IrWNb6 [Amm2], Ti_Nb (site 1 of 4), 1 out of 24 by r2SCAN => lattice constant a 4.570 Å, lattice constant b 6.491 Å, lattice constant c 9.184 Å, mean distance from the doped site to its 8 nearest neighbours 2.820 Å, change in volume per atom -0.227 %
Zn4LaMg8 [C2/m] by PBEsol => density of states within about 0.4 eV of the Fermi level 0.365 states/eV per atom